Calculated properties

Formula; Space group; Functional; Calculated Eg [eV]
V2ZnMgF10; C2; PBE0; 4.12